Computed values

| formula | symmetry | method | result |
|---|---|---|---|
| Ca2Cu2Zn3 | C2/m | DFT-r2SCAN | resistivity–mean free path product along the worst axis 18.1 ×10⁻¹⁶ Ω m² |
| orthorhombic HfNb2As | Cmcm | DFT-r2SCAN | imaginary part of the interband dielectric function at 0.5 eV 32; imaginary part of the interband dielectric function at 0.75 eV 36; imaginary part of the interband dielectric function at 1 eV 32; imaginary part of the interband dielectric function at 1.25 eV 30; imaginary part of the interband dielectric function at 1.5 eV 26; imaginary part of the interband dielectric function at 2 eV 21 |
| rhombohedral GeNb(PO4)3 | R3c | DFT-r2SCAN | P 3p PDOS per atom integrated over occupied states 1.0; occupied P 3p band centre relative to the VBM -5.37 eV; O 2p PDOS per atom integrated over occupied states 5.0; occupied O 2p band centre relative to the VBM -3.01 eV |
| tetragonal Ti4WAu3 | P4/mmm | DFT-r2SCAN | titanium 3d density of states at the Fermi energy per eV per titanium atom 1.17; tungsten 5d density of states at the Fermi energy per eV per tungsten atom 0.58; gold 5d density of states at the Fermi energy per eV per gold atom 0.15 |
| Zr4AuC2S | P-6m2 | DFT-r2SCAN | Zr 4d PDOS per atom integrated over occupied states 2.9; band center ε_4d − EF of occupied Zr states -3.12 eV; Au 5d PDOS per atom integrated over occupied states 9.6; band center ε_5d − EF of occupied Au states -4.80 eV; C 2p PDOS per atom integrated over occupied states 3.3; band center ε_2p − EF of occupied C states -3.37 eV |
| monoclinic Ba3Sr2Si2N6 | C2/c | DFT-r2SCAN | electron m* at 8° relative to [10−1] 0.50 m₀; electron m* at 8° relative to [101] 0.55 m₀; electron effective mass along b 0.67 m₀ |
| Tl2InPaSe4 | P2/m | r2SCAN+rVV10 | average Bader charge of Tl 0.54 e; average Bader charge of In 0.86 e; average Bader charge of Pa 2.05 e; average Bader charge of Se -1.00 e |
| monoclinic MnSnGeO5 | C2/c | r2SCAN+U | total magnetic moment per atom 0.0 μ_B/atom |
| orthorhombic RbLiPr2S4 | Cmcm | r2SCAN+rVV10 | shortest Li–S distance 2.40 Å; shortest Pr–S distance 2.83 Å; shortest Rb–S distance 3.33 Å |
| tetragonal YRuPtSi2 | I-4m2 | DFT-r2SCAN | shear elastic modulus 102 GPa; Young's modulus 256 GPa; lateral contraction ratio ν 0.25; mass density 8.87 g/cm3; modulus of hydrostatic compression 171 GPa; universal anisotropy index A^U 0.18 |
| tetragonal Sr2Ir4ZnSn3 | P-4m2 | DFT-r2SCAN | Ir 5d PDOS per atom integrated over occupied states 8.4; band center ε_5d − EF of occupied Ir states -2.38 eV; Zn 3d PDOS per atom integrated over occupied states 10; band center ε_3d − EF of occupied Zn states -7.07 eV; Sn 5s PDOS per atom integrated over occupied states 1.5; band center ε_5s − EF of occupied Sn states -8.12 eV |
| orthorhombic Na2AgTiF8 | Cmmm | DFT-r2SCAN | average Bader charge of Na 0.91 e; average Bader charge of Ag 1.29 e; average Bader charge of Ti 2.55 e; average Bader charge of F -0.71 e |
| orthorhombic Sr3RuN3 | Cmcm | DFT-r2SCAN | E(VB) − E(VB−1) in the spin channel of the valence-band maximum 0.20 eV |
| orthorhombic PdGeS | Pca21 | DFT-r2SCAN | ratio of bulk modulus to shear modulus 1.87; P-wave velocity VP 5.47 km/s; sound velocity vT (shear mode) 3.06 km/s; average elastic wave velocity vm 3.41 km/s; characteristic Debye temperature Θ 392 K; minimum lattice thermal conductivity κ_min 0.97 W m⁻¹ K⁻¹ |
| monoclinic NiFeCrO4 | P21 | r2SCAN+U | hole effective mass at 2 degrees from the crystallographic c direction 2.9 m₀; m*h,b 9.2 m₀; hole eff. mass (2° from bc-plane normal) 23 m₀ |
| Ag4In | I4/m | DFT-r2SCAN | average Bader volume per Ag atom 18.1 Å³; average Bader volume per In atom 18.3 Å³ |
| tetragonal LaAgTe2 | P-421m | DFT-HSE06 | calculated direct gap Eg^dir 1.64 eV; calculated Eg^SOC 1.63 eV; calculated minimum direct band gap with spin-orbit coupling 1.63 eV |
| orthorhombic BaCaMgSe3 | Cmcm | DFT-r2SCAN | Eg (r2SCAN, no SOC) 2.41 eV |
| La3AsTe2 | Immm | r2SCAN+rVV10 | L* (CIELAB colour) 54; CIELAB a* -6; b* value -7; chroma C* 9 |
| tetragonal TiNb2AuN | P4/mmm | DFT-r2SCAN | imaginary part of the interband dielectric function at 3 eV 14; imaginary part of the interband dielectric function at 5 eV 7.0 |
| trigonal KLiReBr6 | P-31c | r2SCAN+rVV10 | effective mass of electrons 9.20 m₀ |
| metascolecite (CaAl2Si3O10·2H2O) | - | DFT-r2SCAN | DOS effective mass md* of the conduction band 0.52 m₀; effective conduction band density of states (300 K) 9.5e+18 cm^-3; energy offset of the second conduction band from the first 1.57 eV; effective mass (holes) 5.6 m₀; valence band DOS mass 12 m₀; effective density of states for holes at T = 300 K 1e+21 cm^-3 |
| monoclinic Ag3MgF6 | P21/c | DFT-r2SCAN | electron effective mass along b 5.3 m₀; electron effective mass at 6° from the a axis 27 m₀ |
| Rb4AgF5 | I4 | DFT-r2SCAN | enthalpy of formation -2.5 eV/atom |
| tetragonal La2Ni3RhSn4 | P-4m2 | DFT-r2SCAN | total magnetic moment per atom 0.1 μ_B/atom |
| orthorhombic Y3RuZn2 | Cmmm | DFT-r2SCAN | average Bader charge of Y 1.50 e; average Bader charge of Ru -2.04 e; average Bader charge of Zn -1.23 e |
| triclinic Au5Si2Bi2 | P-1 | DFT-r2SCAN | elastic stiffness C45 0.5 GPa; elastic stiffness C46 -0.2 GPa; elastic stiffness C56 10.0 GPa |
| SrAuF6 | P-1 | DFT-r2SCAN | average Bader charge of Sr 1.78 e; average Bader charge of Au 1.88 e; average Bader charge of F -0.61 e |
| Sc5Mg2Rh2Au | P4/mbm | DFT-r2SCAN | density of states at the Fermi energy including spin-orbit interaction 0.88 per eV per atom |
| Ca2AuGa3Al4 | P-4m2 | DFT-r2SCAN | bulk modulus K 70 GPa |
| BaMg4Cu | Pmma | DFT-r2SCAN | C_abs/V of a small sphere in water (400–700 nm) 19 μm²/μm³; C_abs/V of a small sphere in water (700–1350 nm) 4.6 μm²/μm³ |
| tetragonal La2IrPt3Ga4 | P-4m2 | DFT-r2SCAN | bare intraband plasma frequency ħω_p 4.06 eV; lowest principal unscreened plasma frequency 2.90 eV; lowest volume plasmon energy Ep 13.51 eV; −ε1/ε2 at 633 nm 0.12; solar absorptivity of the opaque material 41 %; daylight transmission at 10 nm thickness 28 % |